We ran r2SCAN meta-GGA on Y2GeWO8 in No. 82 and found that its mean Bader charge (Y) is 2.32 e, its mean Bader charge (Ge) is 2.46 e, its mean Bader charge (W) is 3.06 e and its mean Bader charge (O) is -1.27 e.

We ran r2SCAN meta-GGA on ZnAu5 in No. 12 and found that its mean Bader charge (Au) is -0.14 e and its mean Bader charge (Zn) is 0.70 e.

When HfMnSrN3 in No. 11 is calculated with r2SCAN meta-GGA, the mean Bader charge (Sr) is 1.49 e, the mean Bader charge (Mn) is 1.26 e, the mean Bader charge (Hf) is 2.36 e and the mean Bader charge (N) is -1.70 e.

We ran r2SCAN meta-GGA on IrBiSe in No. 198 and found that its mean Bader charge (Bi) is 0.71 e, its mean Bader charge (Ir) is -0.31 e and its mean Bader charge (Se) is -0.40 e.

We ran r2SCAN+rVV10 on ordered Cs2Te0.8S0.2 in No. 87 and found that its mean Bader charge (Cs) is 0.74 e, its mean Bader charge (Te) is -1.47 e and its mean Bader charge (S) is -1.52 e.

When NaBiWMoO8 in I-4 is calculated with r2SCAN meta-GGA, the mean Bader charge (Na) is 0.90 e, the mean Bader charge (Bi) is 2.16 e, the mean Bader charge (W) is 2.99 e, the mean Bader charge (Mo) is 2.75 e and the mean Bader charge (O) is -1.10 e.

We ran r2SCAN+rVV10 on 1,4-dichlorobenzene (C6H4Cl2) in No. 14 and found that its mean Bader charge (C) is 0.03 e, its mean Bader charge (H) is 0.09 e and its mean Bader charge (Cl) is -0.26 e.

When BiDy3Li4S8 in No. 166 is calculated with r2SCAN meta-GGA, the mean Bader charge (Li) is 0.91 e, the mean Bader charge (Dy) is 1.95 e, the mean Bader charge (Bi) is 1.39 e and the mean Bader charge (S) is -1.36 e.

We ran r2SCAN+rVV10 on WO9S2 in No. 14 and found that its mean Bader charge (W) is 3.04 e, its mean Bader charge (S) is 4.03 e and its mean Bader charge (O) is -1.23 e.

We ran r2SCAN meta-GGA on PaCr3Li2N6 in No. 12 and found that its mean Bader charge (Li) is 0.89 e, its mean Bader charge (Cr) is 1.67 e, its mean Bader charge (Pa) is 2.46 e and its mean Bader charge (N) is -1.54 e.

When PdNi3Ti2ZrAs4 in No. 6 is calculated with r2SCAN meta-GGA, the mean Bader charge (Zr) is 1.60 e, the mean Bader charge (Ti) is 1.45 e, the mean Bader charge (Ni) is -0.19 e, the mean Bader charge (Pd) is -0.42 e and the mean Bader charge (As) is -0.88 e.

We ran r2SCAN meta-GGA on AuK3Ge4 in No. 59 and found that its mean Bader charge (K) is 0.79 e, its mean Bader charge (Au) is -0.78 e and its mean Bader charge (Ge) is -0.39 e.

When BiK7O2 in No. 65 is calculated with r2SCAN+rVV10, the mean Bader charge (K) is 0.73 e, the mean Bader charge (Bi) is -2.04 e and the mean Bader charge (O) is -1.53 e.

We ran r2SCAN meta-GGA on Ir3Ni5 in No. 65 and found that its mean Bader charge (Ni) is 0.22 e and its mean Bader charge (Ir) is -0.37 e.

When NbNi4Ge2 in P42/mnm is calculated with r2SCAN meta-GGA, the mean Bader charge (Nb) is 1.26 e, the mean Bader charge (Ni) is -0.18 e and the mean Bader charge (Ge) is -0.28 e.

When ZnLa3O6 in No. 36 is calculated with r2SCAN meta-GGA, the mean Bader charge (La) is 2.14 e, the mean Bader charge (Zn) is 1.28 e and the mean Bader charge (O) is -1.28 e.